First-principles data

Neutral F at an interstitial site in ordered Mg0.625Zn0.375O (F222) (periodic cell with 32 atoms) was studied in rev-vdW-DF2, where its net spin magnetisation per cell equals 1 μ_B and its maximum local spin moment equals 0.565 μ_B.